DFT results

rev-vdW-DF2//r2SCAN+rVV10 gives the reaction C6H4N3* + H2O → benzotriazole + OH* at a full inhibitor layer of benzotriazole (bound by benzotriazole + OH* → C6H4N3* + H2O; 4.2 per nm²) on amorphous HfO2 with 6.7 OH/nm² (1.19 nm² cell) (remark: r2SCAN+rVV10 missed its lab check on layers' densities and losses; one patch of a glass that a learned potential made) an activation barrier (from the adsorbed state) of 0.20 eV, a transition-state energy (relative to the separated reactants) of -0.72 eV, a reaction energy (from the separated reactants to the adsorbed products) of -0.75 eV, a reaction energy (from the separated reactants to the separated products) of 0.16 eV and a desorption energy of the gaseous product of 0.91 eV.